First-principles data

amorphous indium gallium zinc oxide with an atomic ratio of In:Ga:Zn = 3:1:1, metal atom (of those within 4 Å) whose 1s level changes most at an O vacancy (charge +2); HSE06 ΔSCF on r2SCAN geometries (remark: not checked against measurements; a learned potential made the glass; some sites aren't minima in HSE06; some sites include a lasting rearrangement of the glass); dispersion (1 s.d.) of indium 3d core-level shifts among the 23 such sites occupied by indium: 0.30 eV